Computed values

Within r2SCAN+rVV10, Sn2SiSSe5 (P3m1) is found to have a unit cell dimension a of 3.681 angstrom, a length of lattice vector c of 18.53 angstrom, a mass per unit volume of 5.288 g/cm3 and a mean nearest-neighbour (NN) spacing of 2.608 angstrom.